We ran DFT-r2SCAN on CaMg2WN4 in Pmn2_1 and found that its W 5d orbital occupancy per atom is 3.5, its mean energy of the filled tungsten 5d states measured from the valence band edge is -3.23 eV, its N 2p orbital occupancy per atom is 4.6 and its mean energy of the filled nitrogen 2p states measured from the valence band edge is -1.79 eV.